Computed values

| formula | case | method | remark | quadrupole coupling C_Q of ¹¹⁵In [MHz] |
|---|---|---|---|---|
| amorphous InGaZnO4 | In atom (bonded to 5 O; 2.76 Å from the defect) at interstitial H (charge +1; as a hydroxyl; nearest metals Ga at 2.5 Å, In at 2.6 Å, In at 2.8 Å, Zn at 2.8 Å and Ga at 2.8 Å) | LAK on r²SCAN geometries | such values missed their lab check, which had only other elements; a learned potential made the glass | -390 |